{"formula": "Sc2SbS", "sg": "R-3m", "case": "ion: S, by: vacancy, directions: 1", "xc": "r2SCAN+rVV10 (on a learned potential's structures, which DFT didn't relax again where its forces were small, with any size correction from that potential's own relaxations)", "Em(V_S) along the lowest-barrier path [eV]": 2.95}